DFT results

compound & space group & system & functional & remark & result \\
\hline
magnesium zinc sulfide MgZn$_6$S$_7$ & R3m & neutral vacancy on the Zn sublattice (site 4 of 6), supercell size: 42 atoms & DFT-PBEsol & doubtful & total spin moment m$_s$ of the cell 0.244 μ_B; maximum spin magnetic moment on a single atom 0.042 μ_B \\
VRu3Si2 & P4/mmm & (110) surface, 8.2 Å film & hybrid DFT (HSE06) & - & calculated E$_g$ 0.00 eV \\
NpTe & Fm-3m & (110) surface, 10.8 Å film & DFT (LDA) & - & γ$_{surf}$ 1.19 J m-2 \\
PdSe$_6$Cl$_2$ & P2$_1$/c & neutral vacancy on the Se sublattice (site 3 of 3), 36-atom supercell, referenced to the pure elements & rVV10 & - & defect formation energy 0.67 eV \\
In4Ga3As4Sb3 & R3m & - & r²SCAN+SOC & - & formation energy per atom -0.28 eV atom⁻¹ \\
NbWS$_3$Se & - & Sb substitutional on Se in a sheet, 1-in-6 replacement & r²SCAN-L & - & near-Fermi-level density of states (DOS, window half-width ≈ 0.4 eV) 0.444 states/eV per atom \\
WPt2 & Immm & In substituting for W, 1 in 9 & DFT (r2SCAN) & - & cell length a 2.789 Å; b lattice parameter 3.950 Å; length of lattice vector c 8.360 Å; mean dopant-site bond length (CN = 12) 2.831 Å; relative variation of the volume per atom 1.181 % \\
intermetallic Nb$_6$WPd & I4/mmm & (100) face, 9.2 Å thick film & DFT-PBEsol & - & near-Fermi-level density of states (DOS, window half-width ≈ 0.2 eV) 1.089 states/eV per atom \\
lanthanum yttrium antimonide LaY$_5$Sb$_6$ & C2/m & - & r²SCAN+rVV10 & - & calculated E$_g$ 0.00 eV \\
intermetallic Sr$_3$In$_4$Al$_2$ & C2/m & (010) face, 4.9 Å thick film & DFT (r2SCAN) & - & near-Fermi-level density of states (DOS, window half-width ≈ 0.2 eV) 0.513 states/eV per atom \\
CsNaMg2Sb2 & C2/m & - & MS1 & - & calculated E$_g$ 1.20 eV \\
intermetallic BaMgAu$_2$Zn & I$\bar{4}$m2 & (100) face, 8.7 Å thick film & HISS & doubtful & near-Fermi-level density of states (DOS, window half-width ≈ 0.2 eV) 0.483 states/eV per atom \\
ruthenium zinc silicide RuZn$_2$Si & P6$_3$/mmc & (10$\bar{1}$0) face, 3.4 Å thick film & DFT-PBEsol & doubtful & near-Fermi-level density of states (DOS, window half-width ≈ 0.2 eV) 0.432 states/eV per atom \\
IrPTe & Pbca & (001) face, 18.3 Å thick film & DFT (r2SCAN) & - & γ$_{surf}$ 0.74 J m-2 \\
theta-tantalum mononitride & - & Ni substitutional on Ta, 1-in-18 replacement & DFT-PBEsol & - & ΔE$_{sub}$ 3.50 eV \\
intermetallic Fe$_4$Pt$_4$Ni & I4/mmm & (100) face, 4.0 Å thick film & HISS & - & near-Fermi-level density of states (DOS, window half-width ≈ 0.2 eV) 0.313 states/eV per atom; maximum spin magnetic moment on a single atom 3.507 μ_B \\
Sr2In3Bi2 & C2/m & (110) surface, 4.7 Å film & hybrid DFT (HSE06) & doubtful: it includes the strain energy of another functional's geometry & γ$_{surf}$ 0.39 J m-2 \\
TaO2I & Cmcm & sheet, 1 layer & r²SCAN+D3(BJ) & - & valence band maximum below the vacuum level 5.79 eV \\
Sc4AgZnGa2 & R-3m & Ta substituting for Sc (8-fold site), 1 in 16 & DFT-PBEsol & - & near-Fermi-level density of states (DOS, window half-width ≈ 0.4 eV) 0.724 states/eV per atom \\
ordered HgS$_{0.5}$Se$_{0.5}$ & I$\bar{4}$2d & (110) face, 6.4 Å thick film & DFT (r2SCAN) & - & electron affinity 4.60 eV \\
intermetallic ScRhNiZn & F$\bar{4}$3m & neutral antisite Zn on the Sc sublattice, 32-atom supercell, referenced to the pure elements & hybrid DFT (HSE06) & doubtful: it includes the strain energy of another functional's geometry & defect formation energy 0.89 eV \\
intermetallic Sc$_4$NiCu$_3$ & P4/mmm & (110) face, 4.5 Å thick film & DFT (r2SCAN) & - & near-Fermi-level density of states (DOS, window half-width ≈ 0.2 eV) 0.944 states/eV per atom \\
LaIrAuAl5 & Imm2 & neutral Au-on-Ir antisite, 32-atom cell & DFT-PBEsol & - & near-Fermi-level density of states (DOS, window half-width ≈ 0.4 eV) 0.328 states/eV per atom \\
NiAs-type aluminium phosphide & P6$_3$/mmc & (11$\bar{2}$0) face, 5.4 Å thick film & r²SCAN+D4 & - & work function φ 5.69 eV \\